Simulation summary

tetragonal NiIr4CuGa2 in P4/mmm, tetragonal | r2SCAN meta-GGA | Ni 3d electron count per atom (filled states): 8.6 | centroid of the occupied Ni 3d PDOS (EF = 0): -2.65 eV | Ir 5d electron count per atom (filled states): 8.1 | centroid of the occupied Ir 5d PDOS (EF = 0): -3.00 eV | Cu 3d electron count per atom (filled states): 9.7 | centroid of the occupied Cu 3d PDOS (EF = 0): -2.64 eV
C11H10CdN2O5 in P-1 | HSE06 hybrid DFT | theoretical E_gap: 4.15 eV
cubic Ca3Ru4Sn4 in I-43m, cubic | r2SCAN meta-GGA | average Bader volume per Ca atom: 15.6 Å3 | average Bader volume per Ru atom: 21.9 Å3 | average Bader volume per Sn atom: 30.1 Å3
Pb15TiO17 in Pmm2 | r2SCAN+rVV10 | mdh*: 2.7 m_e | effective density of states in the valence band at room temperature: 1.1e+20 per cm³ | E(VB) − E(VB−1): 0.01 eV
orthorhombic LiCuZn6 in Pmm2, orthorhombic | r2SCAN meta-GGA | free-carrier plasma energy without interband screening: 7.89 eV | minimum principal-axis bare plasma energy ħω_p,min: 7.71 eV | energy of the lowest-lying plasmon: 12.13 eV | solar-weighted absorptance of an optically thick sample: 25 % | T_lum (film thickness 10 nm): 13 % | width of the hyperbolic region: 0.00 eV
monoclinic C3H9Cl2CuNO2 in P21/c, monoclinic | r2SCAN+rVV10 | ΔHf: -0.54 eV/atom
tetragonal CsSbCl4F2 in P42/m, tetragonal | r2SCAN meta-GGA | r2SCAN band gap without spin-orbit coupling: 2.81 eV
MnRhSe2 in Pmm2 | r2SCAN+rVV10 | elastic constant C44: 13.0 GPa | elastic constant C55: 14.3 GPa | elastic constant C66: 45.7 GPa
tetragonal FrSrAs in P4/nmm, tetragonal | r2SCAN+rVV10 | main component Vzz of the EFG tensor at As: 2.79 ×10²¹ V/m² | EFG asymmetry parameter η at the As site: 0.00 | absolute value of the nuclear quadrupole coupling constant of arsenic: 21.0 MHz | position of the highest-frequency peak in the arsenic NQR spectrum: 10.5 MHz
orthorhombic WMoFeB2 in Imm2, orthorhombic | r2SCAN meta-GGA (remark: metallic, and in good metals electrons carry most of the heat) | bulk-to-shear modulus ratio: 1.56 | longitudinal speed of sound: 6.97 km/s | transverse elastic wave velocity vt: 4.10 km/s | Debye sound velocity vD: 4.55 km/s | ΘD: 621 K | κph,min: 1.8 W/(m K)
monoclinic Cs2US2Br4 in C2/m, monoclinic | r2SCAN with spin–orbit coupling | spin splitting of the valence band: 0.00 meV | spin-splitting coefficient αVB: 0.00 eV Å | spin splitting of the conduction band: 0.00 meV | coefficient α of the linear-in-k spin splitting in the conduction band: 0.00 eV Å
hexagonal Y3Pd5Ag in P63/mcm, hexagonal | r2SCAN meta-GGA | ε2 at 3 eV excluding the intraband (Drude) term: 11 | ε2 at 5 eV excluding the intraband (Drude) term: 6.7